{"formula": "AlAs:Sn (F-43m, [Sn] = 1.4×10²¹ cm⁻³, 6.25% of the Al sublattice)", "case": "periodic array of neutral dopants, at the undoped r2SCAN lattice, no spin-orbit coupling", "xc": "TASK on r2SCAN geometries", "remark": "not checked against measurements; its carriers are neither clearly free nor bound", "mean energy of the minority-spin Sn s level in the conduction band (above the valence band edge) [eV]": 2.73, "bottom of the minority-spin Sn s level in the conduction band (above the valence band edge) [eV]": 2.54, "top of the minority-spin Sn s level in the conduction band (above the valence band edge) [eV]": 2.97, "filling of the minority-spin Sn s level in the conduction band [%]": 2, "share on Sn of the minority-spin Sn s level in the conduction band [%]": 31}